DFT results

[PET-OMat-S (machine-learned potential)] AlCu3Pt (No. 160), neutral Pt on the Cu site (next to 3 Al, 6 Cu and 3 Pt), 35-atom supercell, referenced to the pure elements: defect formation energy = -0.82 eV
[HSE06] Pd3Sb2 (No. 72), neutral Sb vacancy, supercell size: 30 atoms, chemical potential limit: Pd-rich (remark: doubtful: it includes the strain energy of another functional's geometry): defect formation energy = 0.86 eV
[OFR2] Pt3ZrMg2 (No. 164), neutral Mg vacancy (site 1 of 3), 36-atom supercell, referenced to the pure elements (remark: doubtful: it includes the strain energy of another functional's geometry): defect formation energy = 2.88 eV
[PET-OMAD-S+D3(BJ) (machine-learned potential)] ZnHg2CdTe4 (No. 115), neutral Hg on the Zn site, 32-atom supercell, referenced to the pure elements: defect formation energy = 0.50 eV
[r2SCAN] GaAl3AsSb3 (P3m1), neutral Sb-on-As antisite, 32-atom cell, from the pure elements: defect formation energy = 0.27 eV
[MACE-MPA-0+D3(BJ) (machine-learned potential)] BiSbSTe2 (P1), neutral Sb vacancy (6-fold site), 30-atom cell, from the pure elements: defect formation energy = 1.17 eV
[HSE06] scheelite-type ScVO4 (I41/a), neutral O vacancy, 24-atom cell, from the pure elements (remark: doubtful: it includes the strain energy of another functional's geometry): defect formation energy = 3.40 eV
[HSE06] AlIn3Ag4Sr2 (No. 115), neutral Ag on the In site (4-fold site), 30-atom supercell, referenced to the pure elements (remark: doubtful: it includes the strain energy of another functional's geometry): defect formation energy = 0.42 eV
[optB88-vdW] Ag2Au6Ge (No. 65), neutral Ag on the Au site (next to 2 Ag, 7 Au and 2 Ge), 27-atom supercell, referenced to the pure elements (remark: doubtful: it includes the strain energy of another functional's geometry): defect formation energy = -0.05 eV
[vdW-DF-cx] Mg6ZnGa (C2/m), neutral Mg-on-Zn antisite, 32-atom cell, from the pure elements (remark: doubtful: it includes the strain energy of another functional's geometry): defect formation energy = 0.09 eV
[HSE06] Zr12HfMg3 (No. 123), neutral Hf on the Mg site (site 2 of 2), 32-atom supercell, referenced to the pure elements (remark: doubtful: it includes the strain energy of another functional's geometry): defect formation energy = 0.20 eV
[PBEsol] Ru2BaBP (No. 107), neutral Ba vacancy, 25-atom supercell, referenced to the pure elements: defect formation energy = 3.56 eV